Computed values

cubic Laves phase ThRu2 / r²SCAN / first-neighbor distance r(Ru–Ru) 2.70 Å / closest Th–Ru contact distance 3.17 Å
KAgPaSe4 (space group P21/m) / r²SCAN+rVV10 / closest Ag–Se contact distance 2.49 Å / closest Pa–Se contact distance 2.72 Å / closest K–Se contact distance 3.24 Å
Ni4Cu2Zn3 (space group C2/m) / r²SCAN / real part of the dielectric constant at a wavelength of 633 nm -6.8 / imaginary dielectric function ε2(633 nm) 15
PrZn3As3 (space group P63/mmc) / r²SCAN shifted to the HSE06 gap / refractive index in the long-wavelength limit 3.64 / ε∞ 13.2 / n(589 nm) 4.70 / long-wavelength birefringence 0.055 / birefringence at 589 nm 0.426 / direct absorption edge (α = 1 μm⁻¹) 1.57 eV
Ba2(BO3)Br (space group P-3m1) / r²SCAN / bulk/shear modulus ratio 2.19 / longitudinal wave velocity 4.06 km/s / transverse speed of sound 2.16 km/s / mean sound velocity vm 2.42 km/s / Debye temperature θD 261 K / amorphous limit of the lattice thermal conductivity 0.61 W/(m·K)
C19H14Cl2N2O (space group P-1) / r²SCAN+rVV10 / avg. Bader charge (C) 0.11 e / avg. Bader charge (H) 0.16 e / avg. Bader charge (O) -1.22 e / avg. Bader charge (N) -1.29 e / avg. Bader charge (Cl) -0.24 e
Yb4O4Se3 (space group C2/m) / r²SCAN / magnetization 0.21 T / spin polarisation P(EF) -91 %
Pr5B2C5 (space group P4/ncc) / r²SCAN / 450 nm reflectance 30 % / 550 nm reflectance 31 % / 633 nm reflectance 33 % / 650 nm reflectance 34 %